MoO2Br2* + SiCl3* → MoO2Br* + SiBrCl3* on tetragonal MoSi2(112) (Si termination) was studied in optB88-vdW//rev-vdW-DF2 (remark: the same calculation in rev-vdW-DF2 missed its lab check; further bonds break past the saddle), where its activation barrier from the separately adsorbed reactants equals 0.81 eV.

Within LAK + Boltzmann transport, CsCl-type IrAl(111), Al termination, smooth bare surface (primitive surface mesh) (remark: the same calculation in r2SCAN missed its lab check on pure metals) is found to have a diffuseness 1 - p of electron scattering (share of drift momentum lost, 0 if specular) of 0.695, an added resistivity times thickness per surface of a thick film of 33.95 μΩ cm nm, a diffuseness 1 - p of electron scattering (share of drift momentum lost, 0 if specular) (before relaxation) of 0.697 and an added resistivity times thickness per surface of a thick film (if it were fully diffuse) of 48.85 μΩ cm nm.